According to RPBE, La at the Mo(110)/α-Al2O3(0001) coincidence interface with Al-terminated α-Al2O3 (one impurity atom per 0.77 nm², near-coincidence match of 11:4 surface cells, in-plane rotation 7.1°, misfit accommodated by straining Al2O3 2.4% and -3.9%) (remark: not checked against measurements; an idealized interface, with no sites tried inside the Al2O3; the cell's two interfaces act on each other across the thin layer; a lower, rearranged form isn't counted) has a lowest segregation energy, referenced to a substitutional site in bulk Mo (negative values favour segregation) of -3.64 eV. At the RPBE level, Mo(Ca) Σ3 (112)/[1-10] symmetric tilt grain boundary, bcc Mo host with Ca at the boundary (0.73 nm² per solute atom) (remark: the same calculation in r2SCAN missed its lab check) shows a lowest segregation energy, referenced to a substitutional site in bulk Mo (negative values favour segregation) of -0.16 eV. According to r2SCAN meta-GGA, Au segregated to the coincidence interface between Mo(110) and Ru(0001) (interface of 15:16 surface cells, lattices rotated 24.7° relative to each other, Ru strain components 3% and 0.9%, one Mo atom per 1.05 nm² replaced by the solute at 1.2 Å from the interface) (remark: not checked against measurements; an idealized interface, with no sites tried inside the Ru) has a segregation energy relative to a substitutional site in bulk Mo (negative = favorable segregation) of -0.52 eV. According to r2SCAN meta-GGA, In at the coincidence interface of Mo(110) with N-terminated TiN(111) (one solute atom per 0.98 nm², matched at 14:13 surface cells, rotated by 0.8°, TiN strained by 0.2% and -2.7%) (remark: not checked against measurements; an idealized interface, with no sites tried inside the TiN) has a lowest segregation energy, referenced to a substitutional site in bulk Mo (negative values favour segregation) of -0.42 eV. According to r2SCAN meta-GGA, Mg segregated to the coincidence interface between Mo(110) and Ti(0001) (most compressed Mo site, 1.05 nm² per solute atom, 15:14 surface-cell supercell match, 0.4° in-plane twist, strain of 1.4% and -0.6% applied to Ti) (remark: not checked against measurements; an idealized interface, with no sites tried inside the Ti; the partner has distorted; a lower, rearranged form isn't counted) has a segregation energy relative to a substitutional site in bulk Mo (negative = favorable segregation) of 0.35 eV. At the rev-vdW-DF2 level, S solute at the Mo(110)∥BLG coincidence-lattice interface (one solute atom in 1.12 nm², cells matched 16:22 at the surfaces, in-plane twist 6.2°, graphene strains -0.1% and -2.6%) (remark: not checked against measurements; an idealized interface, with no sites tried inside the graphene) shows a lowest segregation energy, referenced to a substitutional site in bulk Mo (negative values favour segregation) of -2.35 eV. At the r2SCAN meta-GGA level, P at the Mo/TaN coincidence phase boundary, (110) plane of Mo against the N-terminated (0001) plane of WC-type TaN (substitutional solute on the Mo sublattice at 3.1 Å from the interfacial plane, 1.05 nm² per solute, 15:14 supercell matching, rotation 0.4°, in-plane strain in TaN of 1.4% and -0.7%) (remark: not checked against measurements; an idealized interface, with no sites tried inside the TaN) shows a segregation energy relative to a substitutional site in bulk Mo (negative = favorable segregation) of -0.58 eV.